DFT results

Calculations on B on O's site in bixbyite In2O3 (Ia-3) (charge +5, B relaxed off the site, like an interstitial beside a vacancy) with hybrid DFT (HSE06) yield an interatomic distance between B and the 4th nearest of the indium atoms neighboring it or its starting position of 4.83 angstrom and a radial force constant for the 4th shortest B–In contact (counting In atoms neighbouring B or its unrelaxed site) of 0.2 eV/Å².